First-principles data

We ran HSE06 ΔSCF on r²SCAN geometries on a Ga atom (with a share of the trapped electrons; neighbours O at 1.85, 1.93 and 1.99 Å; nearest metal Ga at 2.47 Å; 1.46 Å from the defect) at an O vacancy holding one H (charge -1; as H on metal; the missing O was bonded to 4 Ga; nearest metals Ga at 1.2 Å, Ga at 1.5 Å, Ga at 3.2 Å, Ga at 3.4 Å and Ga at 3.4 Å) in amorphous Ga2O3 (remark: not checked against measurements; a learned potential made the glass; metals trap two of the electrons, and in HSE06 such forms are almost never as stable as charge +1; without the cell's charged background, about 0.2 eV higher per unit of positive charge) and found that its core-level Ga 2p binding-energy shift (relative to its element's mean in the defect-free film) is -0.13 eV. When a Ga atom (with a share of the trapped electrons; neighbours O at 1.87, 1.90 and 1.91 Å; nearest metal Zn at 2.51 Å; 3.59 Å from the defect) at an O vacancy holding one H (charge -1; as H on metal; the missing O was bonded to 2 In, 1 Ga and 1 Zn; nearest metals In at 2.0 Å, In at 2.2 Å, Ga at 2.2 Å, Zn at 2.3 Å and Ga at 3.5 Å) in amorphous In-Ga-Zn-O (In:Ga:Zn = 1:3:2) is calculated with r²SCAN ΔSCF (remark: not checked against measurements; a learned potential made the glass; metals trap two of the electrons, and in HSE06 such forms are almost never as stable as charge +1; without the cell's charged background, about 0.2 eV higher per unit of positive charge), the core-level Ga 2p binding-energy shift (relative to its element's mean in the defect-free film) is 0.08 eV. We ran LAK ΔSCF on r²SCAN geometries on a Ga atom (neighbours O at 1.83, 1.84 and 1.87 Å; H at 1.65 Å; nearest metal Zn at 3.10 Å; 1.65 Å from the defect) at an O vacancy holding one H (charge +1; as H on metal; the missing O was bonded to 1 Ga and 2 Zn; nearest metals Ga at 1.9 Å, Zn at 2.1 Å, Zn at 2.2 Å, Zn at 3.0 Å and Ga at 3.0 Å) in a-InGaZnO4 at a low density of 5.24 g/cm³ (remark: not checked against measurements; a learned potential made the glass; includes a lasting rearrangement of the glass; without the cell's charged background, about 0.2 eV higher per unit of positive charge) and found that its core-level Ga 2p binding-energy shift (relative to its element's mean in the defect-free film) is 0.39 eV. We ran PBEsol ΔSCF on r²SCAN geometries on a hydrogen–aluminum defect pair (H_i–Al_Ga) in wurtzite GaN (charge -1, atom: Ga with 1 H at 1.84 Å and 4 N at 1.97 to 2.03 Å, 1.8 Å from the defect) (remark: such values missed their lab check, which had only other elements) and found that its core-level Ga 2p binding-energy shift (relative to the perfect crystal) is -0.68 eV. When the arsenic self-interstitial in zinc blende GaAs (charge +1, atom: Ga with 3 As at 2.30 to 2.37 Å, 2.3 Å from the defect) is calculated with PBEsol ΔSCF on r²SCAN geometries (remark: such values missed their lab check, which had only other elements; one k-point can split like atoms by about 0.3 eV), the core-level Ga 2p binding-energy shift (relative to the perfect crystal) is 0.41 eV. When a Ga atom (neighbours O at 1.83, 1.88 and 1.88 Å; H at 1.59 Å; nearest metal Zn at 3.05 Å; 1.59 Å from the defect) at an O vacancy holding one H (charge +1; as H on metal; the missing O was bonded to 2 Ga and 2 Zn; nearest metals Ga at 1.8 Å, Ga at 2.3 Å, Zn at 2.3 Å, Zn at 2.5 Å and Zn at 3.2 Å) in amorphous In-Ga-Zn-O (In:Ga:Zn = 1:3:6) is calculated with HSE06 ΔSCF on r²SCAN geometries (remark: not checked against measurements; a learned potential made the glass; without the cell's charged background, about 0.2 eV higher per unit of positive charge), the core-level Ga 2p binding-energy shift (relative to its element's mean in the defect-free film) is -0.03 eV. We ran r²SCAN ΔSCF on a Ga atom (with a share of the trapped electrons; neighbours O at 1.86, 1.90 and 1.93 Å; nearest metal Ga at 2.80 Å; 1.54 Å from the defect) at an O vacancy (charge 0; the missing O was bonded to 2 Ga and 2 Zn; nearest metals Ga at 1.5 Å, Ga at 1.7 Å, Zn at 2.5 Å, Zn at 2.6 Å and Ga at 3.3 Å) in amorphous Ga-Zn-O with Ga:Zn = 5:1 (remark: not checked against measurements; a learned potential made the glass) and found that its core-level Ga 2p binding-energy shift (relative to its element's mean in the defect-free film) is 0.00 eV. When a Ga atom (with a share of the trapped electrons; neighbours O at 1.92, 1.93, 2.00 and 2.15 Å; nearest metal Ga at 2.44 Å; 1.85 Å from the defect) at an O vacancy (charge 0; the missing O was bonded to 3 Ga; nearest metals Ga at 1.5 Å, Ga at 1.8 Å, Ga at 2.1 Å, Ga at 3.2 Å and Ga at 3.5 Å) in amorphous In-Ga oxide (In:Ga = 1:5) is calculated with HSE06 ΔSCF on r²SCAN geometries (remark: not checked against measurements; a learned potential made the glass), the core-level Ga 2p binding-energy shift (relative to its element's mean in the defect-free film) is -0.67 eV. We ran r²SCAN ΔSCF on a hydrogen–vacancy defect pair (H_i–V_As) in CuAu-I ordered GaInAs2 (In and Ga in alternate (001) planes (the real alloy is mostly random), charge +2, atom: Ga with 3 As at 2.40 to 2.41 Å, 3.1 Å from the defect) (remark: such values missed their lab check, which had only other elements; one k-point can split like atoms by about 0.3 eV) and found that its core-level Ga 2p binding-energy shift (relative to the perfect crystal) is 0.86 eV, its initial-state part of the Ga 2p shift (relative to the perfect crystal) is 0.92 eV and its final-state (screening) part of the Ga 2p shift (relative to the perfect crystal) is -0.06 eV.